First-principles data

r²SCAN run on manganese silicon nitride in Pna21, (010) in-plane biaxial strain of +1% finished: magnetic moment = 0.0 μB/atom
r²SCAN run on BaCaRu2O6 in P4/mmm, at 10 GPa finished: magnetic moment = 0.4 μB/atom
HSE03 run on Sb2RuFeO6 in C2/m, external pressure of 20 GPa (remark: doubtful) finished: magnetic moment = 0.3 μB/atom
AM05 run on BaZrNi10 in P6/mmm finished: magnetic moment = 0.3 μB/atom
PBE+U run on Co2SbVO6 in Cmcm finished: magnetic moment = 0.0 μB/atom
GGA-PBE run on PbReSe4 in P3m1, external pressure of 0.5 GPa finished: magnetic moment = 0.1 μB/atom
GGA-PBEsol run on Fe4PtNi3 in P4/mmm, under +6.75% shear between [001] and [110] finished: magnetic moment = 1.6 μB/atom
PW91 run on cubic perovskite lanthanum iron oxide, external pressure of 7.5 GPa (remark: doubtful) finished: magnetic moment = 0.5 μB/atom [expt.: LaFeO3 (orthorhombic perovskite, Pnma) at ambient pressure: saturation moment per atom 0.0088 μB (single crystal, in a saturating field, weak ferromagnetic moment of canted antiferromagnet, bulk)]
GGA-PBEsol run on B20 manganese silicide, (001) in-plane biaxial strain of -0.75% finished: magnetic moment = 0.4 μB/atom [expt.: unstrained MnSi (B20, P213): saturation moment per atom 0.2 μB (spontaneous moment per Mn; helimagnetic in zero field)]
GGA-PBE run on Lu12V3In2 in I4/mmm finished: magnetic moment = 0.1 μB/atom
GGA-PBE run on CoPtGeSi in Pm, with the lattice vectors of PdPtGeSi finished: magnetic moment = 0.0 μB/atom
GGA-PBEsol run on FeNbSe4 in P2/m, at 1 GPa finished: magnetic moment = 0.0 μB/atom